DFT results

We ran HSE06-D3(BJ)//r²SCAN+rVV10 on the reaction PH2* → PH* + H* (decomposition of an adsorbed fragment; the group's H moves to a surface Ge atom that is two bonds from its site, and its P atom bonds to a surface Ge atom that is two bonds from its site) at the two atoms of one dimer (Ge-PH2 and Ge-H) on otherwise adsorbate-free Ge(001)-2×1 at −1.5% in-plane strain (2.48 nm² supercell) (remark: not checked against measurements) and found that its reaction energy (to the product, at the best site found) is 0.03 eV.